Calculated properties

Task: estimate the HSEsol result for Cs2SiAs2 (P4_2/mcm).
Answer: theoretical band gap 1.51 eV

Task: estimate the r2SCAN+U result for Mo4Tl3O12 (R-3).
Answer: max. atomic moment 1.71 μ_B, μ0M 0.00 T and ferromagnetic stabilization energy relative to the lowest competing magnetic order -1 meV per magnetic atom

Q: What does LDA give for Ta4SeS (P4/nmm)?
A: The total magnetic moment per atom is 0.00 μB per atom.

Q: What does r2SCAN+rVV10, harmonic give for YB3O6 (C2/c)?
A: The lowest zone-centre optical mode frequency calculated with r2SCAN (negative if imaginary) is 109 cm⁻¹, the max. phonon frequency at q = 0 (r2SCAN, without NAC) is 1457 cm⁻¹, the lowest cell-doubling phonon frequency (r2SCAN, negative if imaginary) is -40 cm⁻¹, the frequency of the leading phonon instability in r²SCAN (negative, 0 if no mode is unstable) is -40 cm⁻¹ and the highest frequency in the r²SCAN phonon dispersion is 1588 cm⁻¹.

Q: What does PBEsol give for Pd3LaSi (P4mm)?
A: The ΔHf is -0.90 eV atom⁻¹.

Task: estimate the r2SCAN+rVV10 result for Hf2InS4 (P2/m).
Answer: modulus of rigidity 26 GPa and Young modulus 63 GPa

Q: What does r²SCAN give for In10Nb3Zr (Amm2)?
A: The volumetric mass density is 8.13 g/cm³, the energy relative to competing phases is 2 meV atom⁻¹, the E_coh per atom is 3.69 eV atom⁻¹ and the DOS at EF is 0.52 per eV per atom.

Task: estimate the r2SCAN+rVV10 result for V2MnTl3KTeO12 (P1).
Answer: volume 15.7 Å³/atom

Task: estimate the r²SCAN result for Zn6La12CsGe5AsO13 (P2_1/m).
Answer: volume 19.8 Å³/atom

Task: estimate the optB86b-vdW result for WNb2Se2S4 (Cm).
Answer: total magnetic moment per atom 0.00 μB per atom

Q: What does r²SCAN give for the (001) surface of TiMo2Au (P4/nmm)?
A: The E_vac − EF is 4.93 eV.

Task: estimate the r2SCAN+rVV10 result for the (203) surface of Mo3TeS5 (Cmc21) (remark: may be polar).
Answer: surface energy σ 1.14 J/m²

Q: What does r²SCAN give for Nb4Mg2Pb3O18 (P2_1)?
A: The volumetric mass density is 6.64 g/cm³, the energy relative to competing phases is 38 meV atom⁻¹ and the E_coh per atom is 5.54 eV atom⁻¹.

Q: What does r²SCAN give for the (101) surface of Yb4ZrN4 (C2/m)?
A: The E_vac − EF is 2.48 eV.

Task: estimate the r²SCAN result for TaThN3 (Pnma).
Answer: volumetric mass density 11.54 g/cm³, energy relative to competing phases -174 meV atom⁻¹ and E_coh per atom 7.36 eV atom⁻¹

Q: What does r²SCAN give for the (001) surface of MnNiSn (Cmcm) (remark: on (001), with the saddle 0.47 eV below the gas)?
A: The r2SCAN activation energy for H2S dissociation from the gas phase is 0.00 eV.